Computed values

Formula  Symmetry  Case  Method  Remark  Result
monoclinic titanium aluminum vanadium carbide TiAlV$_{2}$C$_{4}$  C2/m  -  HSE  -  theoretical band gap 0.00 eV
cubic Zr-Ta compound ZrTa$_{2}$  Fd$\bar{3}$m  neutral tantalum monovacancy, 24-atom supercell  r²SCAN  -  mean outward shift of the defect site's first shell of neighbours -0.352 Å; largest shift of a host atom 0.423 Å
hexagonal cobalt aluminum germanide CoAl$_{6}$Ge$_{2}$  P$\bar{6}$2m  (10$\bar{1}$0)-oriented surface, film thickness 11.5 Å  HISS  -  work function 3.90 eV
orthorhombic B$_{5}$N$_{4}$As  Imm2  silicon dopant on a boron site (next to 4 N), substitution level 1/25  GGA-PBEsol  doubtful: the cell isn't fully relaxed  density of states within about 0.4 eV of the Fermi level 0.051 states/eV per atom
rhombohedral KO3I  R3m  (11-20) surface, 12.3 Å film  GGA-PBEsol  -  surface energy 0.19 J/m²
tetragonal Hf-Mn compound Hf$_{4}$Mn  I4/m  titanium dopant on a hafnium site, substitution level 1/20  r²SCAN  -  substitution energy -0.01 eV
trigonal NbTaCAs  P$\bar{3}$m1  silicon dopant on an arsenic site, substitution level 1/8  GGA-PBEsol  -  density of states within about 0.4 eV of the Fermi level 0.330 states/eV per atom
tetragonal Ir-Rh-Co compound IrRhCo$_{2}$  I$\bar{4}$m2  (100)-oriented surface, film thickness 5.4 Å  HSE  -  density of states within about 0.2 eV of the Fermi level 0.382 states/eV per atom; spin polarisation near the Fermi level -0.60 %; largest spin moment on one atom 2.275 μB
ThCr2Si2-type TbFe2Ge2  I4/mmm  (100) surface, 4.0 Å film  HSE  doubtful  work function 4.34 eV
monoclinic Al$_{2}$NiCuAg$_{4}$Te$_{8}$  C2  -  r²SCAN  doubtful: it includes the strain energy of another functional's geometry  formation energy -0.20 eV per atom
Sr6PtBi2  P-62m  K substituting for Sr (11-fold site), 1 in 18  rMS-RPBEl  doubtful: it includes the strain energy of another functional's geometry  substitution energy 0.63 eV
cubic Ti-Al compound Ti$_{7}$Al  Fm$\bar{3}$m  neutral titanium monovacancy (next to 12 Ti), 32-atom supercell  HSE  -  density of states within about 0.4 eV of the Fermi level 0.951 states/eV per atom
Ta2Nb4C3  Cm  neutral Nb vacancy (site 1 of 4), 27-atom cell, from the pure elements  r²SCAN+SOC  doubtful: it includes the strain energy of another functional's geometry  formation energy 4.95 eV
tetragonal potassium manganese iodide K$_{2}$MnI$_{5}$  I4mm  -  TM  -  magnetic moment 0.50 μB per atom
trigonal Y-Co-Sn compound Y$_{6}$CoSn$_{2}$  P31m  neutral tin monovacancy, pure-element reservoirs, 27-atom supercell  OFR2  doubtful: it includes the strain energy of another functional's geometry  formation energy 3.18 eV
tetragonal titanium platinum gallium antimonide Ti$_{2}$Pt$_{2}$GaSb  I$\bar{4}$2d  (110)-oriented surface, film thickness 6.4 Å  WC  doubtful: it includes the strain energy of another functional's geometry  surface energy 1.90 J/m²
Pb4Sn3Te7  P-1  neutral Sn vacancy (site 1 of 2), 28-atom cell, from the pure elements  GGA-PBEsol  -  formation energy 1.23 eV
orthorhombic BiSc$_{2}$SbO$_{8}$  Cmmm  (010)-oriented surface, film thickness 10.4 Å  GGA-PBEsol  -  ionization energy 7.26 eV
scheelite-type LuVO4  I41/a  (101) surface, 13.5 Å film  HSE  -  mean distance to the nearest neighbour 1.787 Å; distance between the film's outermost nuclei 12.78 Å; shortest distance between two atoms 1.653 Å
BaAgBiS3  P21/m  -  GGA-PBEsol  -  theoretical widest gap near the Fermi level 1.115 eV; theoretical gap between filled and empty levels 1.115 eV
monoclinic InB$_{4}$P$_{5}$  Cm  neutral interstitial phosphorus, 30-atom supercell  GGA-PBEsol  -  density of states within about 0.4 eV of the Fermi level 0.103 states/eV per atom
cubic nickel zinc germanide Ni$_{2}$Zn$_{3}$Ge  Fd$\bar{3}$m  manganese dopant on a nickel site, substitution level 1/8  PET-OMat-S (machine-learned potential)  -  substitution energy 0.75 eV
orthorhombic iron cobalt nickel boride Fe$_{4}$Co$_{3}$NiB$_{4}$  Amm2  neutral iron monovacancy (site 2 of 3), pure-element reservoirs, 36-atom supercell  GGA-PBEsol  -  formation energy 2.17 eV
Pt4In  I4/m  (100) surface, 12.5 Å film  HSE  -  work function 5.00 eV